First-principles data

1. TiSi2 (titanium disilicide) (Fddd), tin atoms randomly occupying silicon lattice sites, c = 11.9/100 per lattice site, or 18% relative to Si sites only: LDA on PBEsol geometries N(EF) 0.40 states/(eV atom)
2. NiSi (Pnma), free-standing 1.28 nm thick (100) film, 20 atomic layers, both faces Si-terminated and cut 0.87 Å above the next Ni layer, with 5.4 N atoms/nm² adsorbed in an ordered layer on the top face: r²SCAN (remark: partly reconstructed from the ideal cut; magnetic here, unlike the bulk, perhaps spuriously; functionals differ widely on its moments) density of states at the Fermi energy per conductor atom 0.410 states/(eV atom)
3. CoAl (cobalt aluminide) (Pm-3m), free-standing [110] NW (diameter 1.91 nm), wire stoichiometry Al51Co51, 102 atoms in the 1D unit cell: PBEsol N(EF) 0.480 states/(eV atom)
4. Nb3Al (Pm-3n), free-standing 1.02 nm diameter [100] nanowire, 24 atoms per repeat, as Al6Nb18: RPBE on rescaled r2SCAN geometries N(EF) 1.10 states/(eV atom)
5. Ni2Al3 (P-3m1), free-standing (10-10) slab, 2.84 nm thick,, 25 atomic planes thick, aluminum outermost on each side: RPBE on rescaled r2SCAN geometries N(EF) 0.293 states/(eV atom)
6. CoSi2 (cobalt disilicide) (Fm-3m), silver atoms randomly occupying cobalt lattice sites, c = 2.9/100 per lattice site, or 9% relative to Co sites only: PBEsol N(EF) 0.28 states/(eV atom)
7. W (Im-3m), randomly placed Cl atoms on W sites, 6.0 per 100 lattice sites: LDA on PBEsol geometries (remark: many defects may have changed form on relaxing) N(EF) 0.47 states/(eV atom)
8. Al (aluminum) (Fm-3m), antimony atoms randomly occupying aluminum lattice sites, 12.0 defects per 100 lattice sites: r2SCAN on PBEsol geometries (remark: a cell changed shape, which a film might not allow) N(EF) 0.42 states/(eV atom)
9. HfN (hafnium nitride) (Fm-3m), free-standing (100) slab, 1.8 nm thick,, 8-layer slab: PBEsol + non-self-consistent spin-orbit coupling on rescaled r2SCAN geometries N(EF) 0.292 states/(eV atom)
10. AuAl2 (Fm-3m), free-standing 1.49 nm thick (110) film, 7 atomic layers: r²SCAN N(EF) 0.338 states/(eV atom)